First-principles data

Within GW (G₀W₀@r2SCAN), orthorhombic ordered Hg0.25Cd0.75Se (Pmn2_1) is found to have a theoretical Eg of 1.2 eV.
Within r²SCAN, cubic Nd-Pd-Zn compound Nd6Pd13Zn4 (Im-3m) is found to have an atomic volume of 19 Å^3/atom.
triclinic As1 Ni2 O6 Zn1 (P1) was studied in r2SCAN+U, where its net magnetization equals 0.0 μ_B/atom.
cubic KTO (KTaO3) (Pm-3m) was studied in r²SCAN, where its nearest-neighbour bond length d(Ta–O) equals 2.00 angstrom and its nearest-neighbour bond length d(K–O) equals 2.82 angstrom.
cubic palladium zinc boride (Pd6Zn2B) (Fm-3m) was studied in r²SCAN, where its n(Pd 4d) per atom summed over filled states equals 9.4, its palladium 4d band centre (filled states only, Fermi level at zero) equals -2.71 eV, its n(Zn 3d) per atom summed over filled states equals 10, its zinc 3d band centre (filled states only, Fermi level at zero) equals -6.80 eV, its n(B 2p) per atom summed over filled states equals 2.2 and its boron 2p band centre (filled states only, Fermi level at zero) equals -5.13 eV.
Within r²SCAN, hexagonal magnesium gold aluminum silicide (Mg3AuAl3Si2) (P-62m) is found to have a real part of the dielectric function at 633 nm of 14 and an imaginary part of the relative permittivity at 633 nm of 41.
Within r²SCAN, GdCd3 (P63/mmc) is found to have a K0 of 61 GPa.
orthorhombic Cu2MnGeS4 was studied in r²SCAN, where its m*h,a equals 0.87 m₀, its hole mass along the b-axis equals 2.5 m₀ and its mh* (∥ c) equals 2.7 m₀.